{"formula": "diamond cubic elemental silicon", "case": "In–vacancy pair, charge -2, spin 1/2, about C2h symmetry, nucleus: In with 6 Si at 2.81 to 2.83 Å, part of the defect, 2.83 Å from the atom with the most spin", "xc": "PBEsol on HSE06 geometries", "remark": "the isotropic part lacks core polarization", "isotropic part of the ¹¹⁵In hyperfine interaction [MHz]": -157, "b(¹¹⁵In) (A∥ = a + 2b) [MHz]": -1.12}
{"formula": "amorphous InGaZnO4 of low density (4.75 g/cm³)", "case": "O atom (neighbours Ga at 1.81 Å (which has 4 O), Zn at 2.03 Å (4 O), In at 2.12 Å (4 O); 3.02 Å from the defect) at an O vacancy holding one H (charge +1; as H on metal; the missing O was bonded to 1 In and 2 Ga; nearest metals In at 2.0 Å, Ga at 2.7 Å, Ga at 2.9 Å, Zn at 3.2 Å and Zn at 3.3 Å)", "xc": "DFT-r2SCAN", "remark": "such values missed their lab check; a learned potential made the glass; includes a lasting rearrangement of the glass", "¹⁷O C_Q [MHz]": 5.34, "quadrupole asymmetry parameter η": 0.32}
{"formula": "Nd_Li at the 180° (11-20) DW in R3c-LiNbO3", "case": "the Y wall, charge +2, defect at (0.25, 0.25, 0.25) of the non-polar parent's rhombohedral cell, one defect per 82 Å² of wall", "xc": "r2SCAN on r2SCAN+rVV10 geometries", "remark": "not checked against measurements", "activation energy for motion of an equal area of pristine domain wall [eV]": 0.214}
{"formula": "AlCl2 on Al/Co-terminated CoAl(110)", "xc": "RPBE//rev-vdW-DF2", "remark": "the same calculation in rev-vdW-DF2 missed its lab check", "formation energy (reference species: Al(s), HCl(g), H2(g)) [eV]": -3.11}
{"formula": "the reaction CCHCO* → CHC* + CO* on Mo(110)", "xc": "harmonic transition-state theory on optB88-vdW//rev-vdW-DF2", "remark": "the same calculation in rev-vdW-DF2 missed its lab check on barriers", "log10(k_1/s⁻¹), forward step, T = 200 °C": 5.7, "log10(k_1/s⁻¹), forward step, T = 300 °C": 7.1, "log10(k_1/s⁻¹), forward step, T = 400 °C": 8.0, "lg(k_rev/s⁻¹) at 300 °C, site-normalised, unit coverages": 0.5}
{"formula": "the reaction cyclo[C(CHC)CHCHCHCHCH]* → cyclo[C(CHC)CHCCHCHCH]* + H* on Ru(0001)", "xc": "harmonic transition-state theory on RPBE//rev-vdW-DF2", "log10(k_1/s⁻¹), forward step, T = 200 °C": 4.9, "log10(k_1/s⁻¹), forward step, T = 300 °C": 6.3, "log10(k_1/s⁻¹), forward step, T = 400 °C": 7.4, "lg(k_rev/s⁻¹) at 300 °C, site-normalised, unit coverages": 8.5}
{"formula": "α-cristobalite SiO2(101) (4.9 single silanols per nm²) with adsorbed SbH3", "case": "coverage 0.61 per nm², intact", "xc": "r2SCAN+rVV10", "net atoms-in-molecules (Bader) charge on the adsorbate [e]": 0.02, "ΔE_vac on adsorption [eV]": 0.08}
{"formula": "reaction Ta((CH3)3CN)(N(CH3)2)* → Ta((CH3)3CN)* + N(CH3)2* on Al-terminated Al3Ta(110)", "xc": "harmonic transition-state theory on RPBE//rev-vdW-DF2", "remark": "an earlier saddle may be higher", "log10(k_1/s⁻¹), forward step, T = 200 °C": 1.2, "log10(k_1/s⁻¹), forward step, T = 300 °C": 3.2, "log10(k_1/s⁻¹), forward step, T = 400 °C": 4.7, "lg(k_rev/s⁻¹) at 300 °C, site-normalised, unit coverages": 8.4}
{"formula": "Ta2N", "sg": "P-31m", "case": "Mn migration by the vacancy mechanism, on Ta's site, paired with a vacancy of Ta", "xc": "RPBE on r2SCAN geometries", "magnetic moment of Mn at the transition state [μB]": 1.98}
{"formula": "interstitial N inside the layer in free-standing monolayer ZrNCl (β)", "xc": "rev-vdW-DF2", "remark": "such values missed their lab check", "(+2/+1) level relative to the valence band maximum [eV]": -0.56, "(+2/+1) level's depth below the conduction band minimum [eV]": 2.47, "(+2/+1) transition level referenced to vacuum [eV]": -7.43, "(+1/-1) level relative to the valence band maximum [eV]": 0.81, "(+1/-1) level's depth below the conduction band minimum [eV]": 1.10, "(+1/-1) transition level referenced to vacuum [eV]": -6.07}
{"formula": "fluorinated (-111) facet of m-HfO2 carrying 18.3 F per square nanometre", "case": "reaction Hf(acac)* + 3 F* → Hf vacancy + HfF3(acac)(g) at a top Hf atom (originally bonded to already come out onto the surface, 6.3 Å from its site, and has 6 F), in a rebuilt form of the surface, 1.31 nm² cell", "xc": "r2SCAN+rVV10", "remark": "not checked against measurements; the surface has many rebuilt forms, and lower ones may exist; the surface is metastable, as it has a lower form", "E_des of the etch product [eV]": 3.62}
{"formula": "Ta at the Σ3 (111)[1-10] symmetric tilt grain boundary (coherent twin) in fcc Cu", "case": "1.51 solute atoms per nm²", "xc": "DFT-r2SCAN", "remark": "this method missed its lab check; the solute's site lies off the boundary plane", "segregation energy at the most stable site, relative to the most stable site in bulk Cu (negative = bound) [eV]": -0.01}
{"formula": "single Al adatom at a B-type step on Al(111)", "xc": "transition-state theory on PBEsol with r2SCAN+rVV10's prefactor", "remark": "the same calculation in r2SCAN+rVV10 missed its lab check on barriers; only a scale, as the barrier is under 3 kT", "step-down hop rate per path at 400 °C [s⁻¹]": 1.2e+11}
{"formula": "monoclinic zirconium(IV) oxide", "sg": "#14", "case": "interstitial Ga (Ga_i) diffusion, path: the lowest for long-range travel within one plane, charge +3", "xc": "DFT-r2SCAN", "remark": "a rival form or path lies close; not checked against measurements", "migration energy E_m at ΔV/V_0 = -1.5% (hydrostatic) [eV]": 2.339, "migration energy E_m at ΔV/V_0 = +1.5% (hydrostatic) [eV]": 2.227, "migration energy at -2% biaxial strain in the (001) plane [eV]": 2.446, "migration energy at +2% biaxial strain in the (001) plane [eV]": 2.071, "hopping barrier at ε = -1% under uniaxial stress σ ∥ [100] [eV]": 2.236, "hopping barrier at ε = +1% under uniaxial stress σ ∥ [100] [eV]": 2.337}
{"formula": "amorphous Si3N4 with 4.3 NH2 and 4.3 NH per nm²", "case": "reaction [C2H2N3]* + HfCp(NMe2)3 → NMe2* + [C2H2N3]Hf(C5H5)(NMe2)2 (HfCp(NMe2)3 = (cyclopentadienyl)tris(dimethylamido)hafnium) at a full inhibitor layer of 1,2,4-triazole (bound by triazole + NH2* → C2H2N3* + NH3; 3.4 per nm²), less one molecule per cell,, 1.16 nm² cell", "xc": "r2SCAN+rVV10", "remark": "not checked against measurements; a lower path may exist; its edge-sharing tetrahedra may be unusually reactive; one patch of a glass that a learned potential made; the slab has a lower form", "energy of the transition state with respect to the separated reactants [eV]": 1.04, "activation barrier relative to the adsorbed state [eV]": 2.20}
{"formula": "first transition state in the aqueous cleavage of the In-As bond of In(OH)2(H2O)-AsH2 (a cluster model of InAs) by acetic acid", "case": "3 further explicit waters, etchant at 1 mol/L, a path on which the metal first binds the new group; at this point: In-O forms", "xc": "B3LYP-D4/C-PCM", "In–As distance to the leaving group [Å]": 2.578, "imaginary frequency (absolute value) [1/cm]": 57, "forming In–O bond distance [Å]": 2.950, "attack angle relative to the bond to the leaving group [°]": 78}